(101)-oriented ScPt2In2 surface in Pmmn by the study of adsorption in HSE06 (starting from r2SCAN's structures) -> hybrid-DFT (HSE06) adsorption energy for *H -0.51 eV, hybrid-DFT (HSE06) adsorption energy for *S -1.67 eV, HSE06 adsorption energy difference ΔE_H* − ΔE_S* 1.17 eV
(100)-oriented W5ReSi12 surface in Cmmm by the study of adsorption in HSE06 (starting from r2SCAN's structures) -> hybrid-DFT (HSE06) adsorption energy for *H -0.79 eV, hybrid-DFT (HSE06) adsorption energy for *Cl -1.17 eV, HSE06 adsorption energy difference ΔE_H* − ΔE_Cl* 0.38 eV
(100)-oriented MgMo9Zn7Al18Ge surface in P1 by the study of adsorption in HSE06 (starting from r2SCAN's structures) (remark: on one of two sides that nearly tie) -> hybrid-DFT (HSE06) adsorption energy for *H -0.71 eV, HSE06 adsorption energy difference ΔE_H* − ΔE_N* 0.96 eV
(-213)-oriented Ba19Se21 surface in P-1 by the study of adsorption in HSE06 (starting from r2SCAN+rVV10's structures) -> hybrid-DFT (HSE06) adsorption energy for *H 0.47 eV
(100)-oriented Sc3RhS6 surface in Fdd2, slab: large by the study of adsorption in HSE06 (starting from r2SCAN+rVV10's structures) -> hybrid-DFT (HSE06) adsorption energy for *H -0.63 eV
HfGe in Pnma, (210) surface by the study of adsorption in HSE06 (starting from r2SCAN's structures) -> hybrid-DFT (HSE06) adsorption energy for *H -0.25 eV, hybrid-DFT (HSE06) adsorption energy for *N -0.71 eV, HSE06 adsorption energy difference ΔE_H* − ΔE_N* 0.46 eV
(001)-oriented Pt4SiAs5Se2 surface in P21 by the study of adsorption in HSE06 (starting from r2SCAN's structures) -> hybrid-DFT (HSE06) adsorption energy for *H -0.61 eV, hybrid-DFT (HSE06) adsorption energy for *S 0.39 eV, HSE06 adsorption energy difference ΔE_H* − ΔE_S* -1.00 eV
(100)-oriented IrPd11Au4Sn12Sb4 surface in Cm by the study of adsorption in HSE06 (starting from r2SCAN's structures) -> hybrid-DFT (HSE06) adsorption energy for *H -0.43 eV
(010)-oriented MoGaAl surface in Cmcm by the study of adsorption in HSE06 (starting from r2SCAN+rVV10's structures) -> hybrid-DFT (HSE06) adsorption energy for *H -0.29 eV
(001)-oriented Sc4GeP2Se surface in P4/mmm by the study of adsorption in HSE06 (starting from r2SCAN's structures) -> hybrid-DFT (HSE06) adsorption energy for *H 0.05 eV
(001)-oriented Zr6Ru4In3 surface in I4/mmm by the study of adsorption in HSE06 (starting from r2SCAN's structures) -> hybrid-DFT (HSE06) adsorption energy for *H -0.09 eV
(11-20)-oriented Sr4IrO6 surface in R-3c by the study of adsorption in HSE06 (starting from r2SCAN's structures) -> hybrid-DFT (HSE06) adsorption energy for *H -1.07 eV
(0001)-oriented Ni2Sn5 surface in P-3m1 by the study of adsorption in HSE06 (starting from r2SCAN's structures) -> hybrid-DFT (HSE06) adsorption energy for *H 0.03 eV
(11-1)-oriented Cs2VSe3 surface in C2/m, slab: large by the study of adsorption in HSE06 (starting from r2SCAN+rVV10's structures) -> hybrid-DFT (HSE06) adsorption energy for *H 0.02 eV
(210)-oriented ZrPdAu surface in Pnma by the study of adsorption in HSE06 (starting from r2SCAN's structures) -> hybrid-DFT (HSE06) adsorption energy for *H -0.54 eV, OH adsorption energy (HSE06) -1.43 eV, HSE06 adsorption energy difference E_ads(H) − E_ads(OH) 0.88 eV
(01-120)-oriented Sc5Hf5C2N8 surface in R-3m by the study of adsorption in HSE06 (starting from r2SCAN's structures) -> hybrid-DFT (HSE06) adsorption energy for *H -0.33 eV
NiCuZn2 in P4/mmm, (111) surface, slab: large by the study of adsorption in HSE06 (starting from r2SCAN's structures) -> hybrid-DFT (HSE06) adsorption energy for *H -0.38 eV, CH3 adsorption energy (HSE06) 0.97 eV, HSE06 adsorption energy difference E_ads(H) − E_ads(CH3) -1.34 eV
(010)-oriented KMnS2 surface in P-1, slab: large by the study of adsorption in HSE06 (starting from r2SCAN's structures) -> hybrid-DFT (HSE06) adsorption energy for *H 0.12 eV
(10-14)-oriented Sc8Hf7WN16 surface in R-3m by the study of adsorption in HSE06 (starting from r2SCAN's structures) -> hybrid-DFT (HSE06) adsorption energy for *H -0.62 eV, hybrid-DFT (HSE06) adsorption energy for *N -0.96 eV, HSE06 adsorption energy difference ΔE_H* − ΔE_N* 0.34 eV
La2Pd3Ga7 in P-6m2, (10-10) surface by the study of adsorption in HSE06 (starting from r2SCAN's structures) -> hybrid-DFT (HSE06) adsorption energy for *H -0.41 eV, CO adsorption energy (HSE06) -0.72 eV, HSE06 adsorption energy difference E_ads(H) − E_ads(CO) 0.31 eV
(001)-oriented KPtVO4 surface in C2/m, slab: large by the study of adsorption in HSE06 (starting from r2SCAN+rVV10's structures) -> hybrid-DFT (HSE06) adsorption energy for *H 0.16 eV
Zr3In in Pmma, (001) surface by the study of adsorption in HSE06 (starting from r2SCAN's structures) -> hybrid-DFT (HSE06) adsorption energy for *H -0.29 eV
(0001)-oriented TmTa2Pt15Sn2 surface in R-3m by the study of adsorption in HSE06 (starting from r2SCAN's structures) -> hybrid-DFT (HSE06) adsorption energy for *H -0.47 eV, hybrid-DFT (HSE06) adsorption energy for *S -0.83 eV, HSE06 adsorption energy difference ΔE_H* − ΔE_S* 0.36 eV
(100)-oriented ScZr7C8 surface in Fm-3m by the study of adsorption in HSE06 (starting from r2SCAN's structures) (remark: on one of two sides that nearly tie) -> hybrid-DFT (HSE06) adsorption energy for *H -1.35 eV
(011)-oriented Ba4Ag2O surface in P21/m by the study of adsorption in HSE06 (starting from r2SCAN's structures) -> hybrid-DFT (HSE06) adsorption energy for *H -0.52 eV, CO adsorption energy (HSE06) -0.58 eV, HSE06 adsorption energy difference E_ads(H) − E_ads(CO) 0.06 eV
(100)-oriented B1 scandium phosphide surface by the study of adsorption in HSE06 (starting from r2SCAN's structures) -> hybrid-DFT (HSE06) adsorption energy for *H 0.73 eV, CO adsorption energy (HSE06) -0.49 eV, HSE06 adsorption energy difference E_ads(H) − E_ads(CO) 1.22 eV
(100)-oriented BeZn2Si3As6 surface in Fdd2, slab: large by the study of adsorption in HSE06 (starting from r2SCAN's structures) -> hybrid-DFT (HSE06) adsorption energy for *H -0.26 eV
TiW7 in P4/mmm, (100) surface by the study of adsorption in HSE06 (starting from r2SCAN's structures) -> hybrid-DFT (HSE06) adsorption energy for *H -1.16 eV
(010)-oriented HfGeSi surface in Cmcm by the study of adsorption in HSE06 (starting from r2SCAN's structures) -> hybrid-DFT (HSE06) adsorption energy for *H -0.06 eV, OH adsorption energy (HSE06) -0.09 eV, HSE06 adsorption energy difference E_ads(H) − E_ads(OH) 0.02 eV
Ga2TaSbO8 in C2/c, (010) surface by the study of adsorption in HSE06 (starting from r2SCAN's structures) -> hybrid-DFT (HSE06) adsorption energy for *H -0.69 eV
(100)-oriented RhBiSb surface in P21/c by the study of adsorption in HSE06 (starting from r2SCAN+rVV10's structures) -> hybrid-DFT (HSE06) adsorption energy for *H -0.21 eV
(0001)-oriented Ni3In2Sb surface in P-3m1 by the study of adsorption in HSE06 (starting from r2SCAN's structures) -> hybrid-DFT (HSE06) adsorption energy for *H -0.61 eV, hybrid-DFT (HSE06) adsorption energy for *S -1.03 eV, HSE06 adsorption energy difference ΔE_H* − ΔE_S* 0.43 eV